DFT results

cubic perovskite BaTiO₃ by DFT-PBE -> lowest q = 0 optical phonon frequency ν_opt (minus sign if imaginary) -249.3 1/cm, average electronic part of the relative permittivity 6.802, long-wavelength refractive index n_∞ averaged over polarisation directions 2.608, refractive index difference n_e − n_o 0.000; vs experiment: refractive index 2.4 (cubic perovskite, single crystal, paraelectric phase); BaTiO3 (P4mm): electronic permittivity 5.8 (square of refractive index); BaTiO3 (tetragonal, P4mm): size of the birefringence 0.055 (single crystal, at 589 nm, 298 K)